- CdInGaTe4 (I-4), (100) surface: r2SCAN surface energy γ 0.37 J m⁻²
- trigonal BiTiRuO₆ (0001) surface (P312, no. 149): r2SCAN surface energy γ 0.57 J m⁻²
- Ba17GaCr12S36 (P1), (110) surface: r2SCAN surface energy γ 0.57 J m⁻²
- orthorhombic YNi₄Pt (2 0 1) surface (Cmmm, no. 65): r2SCAN surface energy γ 1.99 J m⁻²